[DFT-r2SCAN] α-tellurium(IV) oxide (space group P4_12_12, No. 92), Au interstitial (Au(i)) (remark: this charge state isn't settled): Bader charge of the Au atom (defect charge -3) = -0.24 e
[DFT-r2SCAN] trigonal yttrium oxide fluoride, Au dopant on an Y site (Au(Y)): Bader charge of the Au atom (defect charge 0) = 1.20 e, Bader charge of the Au atom (defect charge -1) = 0.82 e, Bader charge of the Au atom (defect charge -2) = 0.37 e, Bader charge of the Au atom (defect charge -4) = -0.65 e
[r2SCAN+rVV10] cubic AlIn3As4 (space group P-43m, No. 215), Au dopant on an Al site (Au(Al)), ordered alloy (remark: this charge state isn't settled): Bader charge of the Au atom (defect charge 0) = -0.22 e